r²SCAN gives Pd6 Sb1 Si1 Sr2 [#12] a number of 4d electrons per palladium atom in filled states of 9.5, a normalized first moment of the occupied Pd 4d projected density of states about E_F of -2.89 eV, a number of 3p electrons per silicon atom in filled states of 2.9, a normalized first moment of the occupied Si 3p projected density of states about E_F of -3.48 eV, a number of 5s electrons per antimony atom in filled states of 1.6 and a normalized first moment of the occupied Sb 5s projected density of states about E_F of -10.15 eV. r²SCAN gives Pd9 Sb3 Y2 [#15] a number of 5p electrons per antimony atom in filled states of 3.4 and a normalized first moment of the occupied Sb 5p projected density of states about E_F of -4.39 eV.